First-principles data

PET-OMat-S (machine-learned potential) gives Ni2Ru2GeSi (P4mm) a wavenumber of the lowest-lying optical phonon at the Brillouin zone centre (negative if imaginary) of 114.1 cm-1.

DFT-HSE06 predicts that Ta2CdC (P63/mmc) has a wavenumber of the lowest-lying optical phonon at the Brillouin zone centre (negative if imaginary) of 47.44 cm-1.

MACE-MPA-0 (machine-learned potential) gives AlAgSe2 (P42/m) a wavenumber of the lowest-lying optical phonon at the Brillouin zone centre (negative if imaginary) of 39.91 cm-1.

DFT-HSE06 gives Zn2HgCdS4 (P-42m) ([110]–[001] shear strain: +1.8%) a wavenumber of the lowest-lying optical phonon at the Brillouin zone centre (negative if imaginary) of 44.58 cm-1.